First-principles data

compound	system	theory	remark	infrared intensity I⊥ (per cell, field perpendicular to the surface plane) [km/mol]
α-cristobalite SiO2(101) with 4.9 single silanols per nm²	band of the O-H stretch of weakly hydrogen-bonded OH bonded to Si (the highest in wavenumber of 3 such; one mode per cell) at the reacting site after the step Hf-O-H* + HfCl4 → Hf-O-HfCl3* + HCl (earlier: HfCl4 binds at O-H and loses Cl as HCl, then H2O replaces the grafted group's Cl with OH, releasing HCl (three times)), 1.6 nm² cell	rev-vdW-DF2	not checked against measurements; the product may have lower forms	9.0